GGA-PBEsol predicts that a (311) film of lithia (Li2O) (ca. 14 Å thick, outermost lithium exchanged for copper) has an electron affinity of 1.33 eV. HSE predicts that the (010) surface of Cs2PdAuO4 (Amm2) (13.0 Å film) has a calculated energy band gap of 0.00 eV. HSE gives the (110) face of monoclinic cobalt phosphosulfide (CoPS) (#14) (11.3 Å slab) an electron affinity of 4.74 eV. GGA-PBEsol gives Hf substituting for U in UAgCu4 (F-43m) (1 in 4) (remark: not the ground state) a mean density of states in a window of roughly ±0.4 eV centred on EF of 1.180 states/eV per atom, a spin polarisation near the Fermi level of 64.90 %, a net spin magnetisation per cell of 4.283 μB and a largest single-site spin moment (m_max) of 1.492 μB. PBEsol+DMFT gives the (11-20) face of rhombohedral V3AgS6 (#148) (5.5 Å slab) a calculated energy band gap of 0.00 eV. r²SCANh gives the Au_Sn defect in orthorhombic calcium orthostannate (Ca2SnO4) (#55) (site fraction 1/4) a calculated highest occupied to lowest unoccupied eigenvalue gap of 1.434 eV, a net spin magnetisation per cell of 1 μB and a largest single-site spin moment (m_max) of 0.346 μB. HSE gives the Ga_Zn defect (next to 4 Al, 4 Ta and 4 Zn) in orthorhombic Ta2Zn3Al3 (#47) (site fraction 1/12) a substitution energy of 0.17 eV. HSE predicts that the Pb_Al defect in cubic PdAl2 (#225) (site fraction 1/32) (remark: doubtful) has a mean density of states in a window of roughly ±0.4 eV centred on EF of 0.273 states/eV per atom. DFT-LDA gives the (001) face of orthorhombic TiVO4 (#51) (9.4 Å slab) a mean density of states in a window of roughly ±0.2 eV centred on EF of 0.455 states/eV per atom, a spin polarisation near the Fermi level of 91.57 % and a largest single-site spin moment (m_max) of 0.938 μB. HSE predicts that the (010) face of monoclinic Be2HgZnS4 (#8) (5.5 Å slab) has an ionization energy of 6.60 eV. r²SCAN+rVV10 predicts that SnPS3 (R-3) has a calculated energy band gap of 1.68 eV. GGA-PBEsol gives ZnSnPSb (Cc) a unit cell dimension a of 8.422 Å, a length of lattice vector b of 8.423 Å, a unit-cell parameter c of 7.258 Å, a mass density of 5.323 g cm⁻³, an average nearest-neighbor distance of 2.470 Å and a ∠(a, c) of the conventional cell of 125.3 deg.